First-principles data

tetragonal CaAg2Zn2 [I4/mmm, No. 139]
functional: r2SCAN
states at the Fermi level: 0.40 per eV per atom

rhombohedral Ti2BiS [R3m, No. 160]
functional: r2SCAN
states at the Fermi level: 0.76 per eV per atom

orthorhombic Ca2Pd2In [Cmmm, No. 65]
functional: r2SCAN
states at the Fermi level: 0.43 per eV per atom

ScAuIn [P-62c]
functional: r2SCAN
states at the Fermi level: 0.28 per eV per atom

CrTi5N6 [C2/m]
functional: r2SCAN
states at the Fermi level: 0.32 per eV per atom

tetragonal SrPdAuSi2 [I-4m2, No. 119]
functional: r2SCAN
states at the Fermi level: 0.41 per eV per atom

trigonal Nb10Ga6C [P-31m, No. 162]
functional: r2SCAN
states at the Fermi level: 0.61 per eV per atom

monoclinic Pd8B2Sb [C2/m, No. 12]
functional: r2SCAN
states at the Fermi level: 0.36 per eV per atom